First-principles data

| crystal | space group | theory | formation energy [eV atom⁻¹] | measured |
|---|---|---|---|---|
| Ba(IO₃)₂·H₂O | No. 15 | B3LYP | -1.0 | formation enthalpy = -1337 kJ/mol for Ba(IO3)2(H2O) (monoclinic, 298 K) |